Calculated properties

Compound & System & Theory & d_min(Si-Al) [Å] & GB expansion along the plane normal, referenced to the clean GB [Å] \\
\hline
Si-decorated Σ19 (331)[11̄0] symmetric tilt GB in face-centred cubic Al & solute in place of Al, solute density per area 1.15 nm⁻² & DFT-r2SCAN & 2.52 & -0.03 \\